DFT-r2SCAN gives ErFe4Ge2 [P42/mnm] (remark: 4f moments left out) a log moment slope with log volume of 0.71 and a hydrostatic bulk modulus of 124 GPa. r²SCAN+U gives orthorhombic CeO₄ScSr [Cmc2₁, No. 36] a distance to the next valence band of its spin of 0.00 eV and a distance to the valence top of the other spin of 2.07 eV.